DFT results

| Compound | Space group | Case | Theory | Remark | Result | experiment |
|---|---|---|---|---|---|---|
| WRh | P4/mmm, #123 | - | PET-OMat-S (machine-learned potential) | without LO-TO splitting | top optical phonon 174 cm-1 | - |
| ordered Mg0.75Hg0.25O | P4/nmm, #129 | - | SevenNet-0 (machine-learned potential) | - | elastic constant C44 60.04 GPa; Poisson's ratio (Hill average) 0.349; longitudinal speed of sound in a polycrystal 5.696 km/s; transverse speed of sound in a polycrystal 2.744 km/s; elastic Debye temperature 408.5 K | - |
| Nb5Ag | Cmmm, #65 | - | DFT (r2SCAN) | without LO-TO splitting | top optical phonon 229 cm-1 | - |
| VTaC | P2_1/m, #11 | on the lattice of TiTaC | optB88-vdW | - | density of states within about 0.2 eV of the Fermi level 0.489 states/eV per atom | - |
| RbNaAu2SeS | Amm2 | - | DFT (r2SCAN) | - | highest zone-centre vibration of the computed cell 334.3 cm⁻¹ | - |
| GaAl5P6 | C222, #21 | - | PET-MAD-S 1.6+D3(BJ) (machine-learned potential) | - | volume 20.2 Å³/atom | - |
| Bi2ScAlO6 | R3 | - | DFT (r2SCAN) | - | density 7.829 g/cm³; mean distance to the nearest neighbour 2.012 Å; lattice constant a 5.565 Å; lattice constant c 13.90 Å; mean distance from Al to its 6 nearest neighbours 1.932 Å; mean distance from Sc to its 6 nearest neighbours 2.111 Å | - |
| NaSrInF6 | P312, #149 | at 5 GPa | DFT-LDA | - | volume 13.9 Å³/atom | - |
| AuIn2 | P4/nmm, #129 | - | hybrid DFT (HSE06) | doubtful: it includes the strain energy of another functional's geometry | energy of formation -0.06 eV/atom | AuIn2 (Fm-3m): formation enthalpy -18 kcal/mol (298.15 K) |
| YCu4Ag | F-43m, #216 | - | DFT (r2SCAN) | - | density of states within about 0.2 eV of the Fermi level 0.580 states/eV per atom; Drude plasma energy (mean over directions) 3.493 eV; resistivity times mean free path, ρλ (mean over directions) 15.20 10⁻¹⁶ Ω m² | - |
| MgZrPd2 | I4/mmm, #139 | - | DFT (r2SCAN) | - | density of states within about 0.4 eV of the Fermi level 0.615 states/eV per atom | - |
| 3R-AgAlO2 | - | -1.6% biaxial strain in the (0001) plane | DFT (PBEsol) | - | lowest optical phonon at the zone centre (negative if imaginary) 95.37 cm⁻¹; mean lattice thermal conductivity at 300 K 55.50 W/(m K); lattice thermal conductivity across the c axis at 300 K 61.54 W/(m K); lattice thermal conductivity along the c axis at 300 K 43.42 W/(m K); mean lattice thermal conductivity at 300 K with a single isotope of each element 56.23 W/(m K) | - |
| Cd2GeO4 | I-42m | - | DFT (PBEsol) | - | energy of formation -1.35 eV/atom | - |
| CrS | P6_3/mmc, #194 | - | HSEsol | not the ground state | calculated band gap 0.00 eV | - |
| RbBaHgBi | F-43m, #216 | on the lattice of KBaHgBi | hybrid DFT (HSE06) | - | calculated smallest direct gap 1.425 eV | - |
| Mg2HgZnS4 | P-4m2, #115 | - | PET-MAD-S 1.6 (machine-learned potential) | - | elastic constant C44 30.40 GPa; Poisson's ratio (Hill average) 0.343; longitudinal speed of sound in a polycrystal 4.705 km/s; transverse speed of sound in a polycrystal 2.298 km/s; elastic Debye temperature 271.5 K | - |